DFT results

MACE-MPA-0 (machine-learned potential) run on BiO2TeY (space group I4mm) finished: isotropic shear modulus μ (Hill approximation) = 30.88 GPa, Young's modulus E in the Hill approximation = 81.75 GPa, elastic tensor component C11 = 146.5 GPa, elastic tensor component C12 = 53.07 GPa, elastic tensor component C13 = 47.44 GPa, elastic tensor component C33 = 113.0 GPa
r2SCAN run on ordered RuGe0.5Si0.5 (space group P2_1) finished: isotropic shear modulus μ (Hill approximation) = 100.6 GPa, Young's modulus E in the Hill approximation = 258.8 GPa
r2SCAN run on As2BiGa3 (space group I-4m2), with the lattice vectors of Ga3As2Sb finished: isotropic shear modulus μ (Hill approximation) = 37.39 GPa, Young's modulus E in the Hill approximation = 95.14 GPa, elastic tensor component C11 = 127.1 GPa, elastic tensor component C12 = 30.33 GPa, elastic tensor component C13 = 51.72 GPa, elastic tensor component C33 = 104.7 GPa
PET-OMat-S (machine-learned potential) run on ordered NbW0.5Mo0.5 (space group P2/m) finished: isotropic shear modulus μ (Hill approximation) = 59.48 GPa, Young's modulus E in the Hill approximation = 163.8 GPa, Poisson's ratio νH in the Hill approximation = 0.377, longitudinal sound velocity vl (polycrystalline) = 5.146 km/s, transverse acoustic velocity vT in polycrystalline form = 2.287 km/s, Debye temperature from elastic constants = 298.8 K